First-principles data

Hf3PtS2Se6 (P2/m, no. 10) | r2SCAN50 | calculated electronic band gap: 3.08 eV
KYSiSe2S2 (P21) | HSE06 | calculated electronic band gap: 3.48 eV
Cs2Cu2HfSe4 (C222, no. 21) | HSE06 | calculated electronic band gap: 2.77 eV
ScAuSn (Pnma, no. 62) | r2SCAN | calculated electronic band gap: 0.00 eV